Computed values

- Au₄Tl₂S₃ (space group #59), nickel-for-gold substitution (site 2 of 2), 1 of 16 replaced: r²SCAN unit-cell parameter a 7.570 angstrom, lattice parameter b 12.15 angstrom, lattice constant c 4.750 angstrom, average bond length at the dopant site (2 nearest neighbors) 2.180 angstrom, ΔV_atom/V_atom -1.476 %
- Sc3SeS2 (space group Immm): LDA (VWN) density of states within about 0.2 eV of the Fermi energy 0.562 states/eV per atom
- Ca2CoC2N2 (space group C2/c), Cu substituting for Co, 1 in 4: LDA density of states within about 0.4 eV of the Fermi energy 0.245 states/eV per atom
- ordered Zr₀.₅Ti₀.₅Te₂ (space group #10), neutral tellurium-on-titanium antisite defect, simulation box of 24 atoms: TM density of states within about 0.4 eV of the Fermi energy 0.412 states/eV per atom
- GaSe (space group #8): r²SCAN+D3(BJ) Voigt–Reuss–Hill shear modulus 19.70 GPa, Young's modulus (Voigt–Reuss–Hill average) 48.82 GPa, ν (Hill average) 0.239
- (101̄0) Ru₃Nb₂Ti surface (space group #164), d_slab = 11.4 Å: HISS calculated bandgap energy 0.00 eV
- CsYSe₂ (space group #166): PBEsol bulk modulus 39 GPa
- Na2PtI6 (space group R-3), sheet, 2 layers: HSE06+D3(BJ) electron affinity (EA) 4.84 eV
- ordered Sn₀.₂₅Ge₀.₂₅Si₀.₅O₂ (space group #81), neutral silicon monovacancy, simulation box of 48 atoms: r²SCAN+D3(BJ)-ATM total spin moment per cell 4 μB, largest single-site spin moment (m_max) 0.912 μB
- (010) HfSb₂ surface (space group #58), d_slab = 11.2 Å: SG4 (remark: doubtful) density of states within about 0.2 eV of the Fermi energy 0.458 states/eV per atom
- (110) Sc₄Y surface (space group #139), d_slab = 9.3 Å: r²SCAN avg. NN distance r_NN 3.117 angstrom, slab thickness d between the centres of the outermost atoms 7.248 angstrom, shortest interatomic contact 3.040 angstrom
- SrPbCu4O6 (space group C2/m): MACE-MPA-0 (machine-learned potential) (remark: doubtful: the cell and its end members may not have kept one structure) energy of mixing ΔE_mix (reference states: SrCu₂O₃ and PbCu₂O₃, both in space group Cmmm) -2.709 meV per atom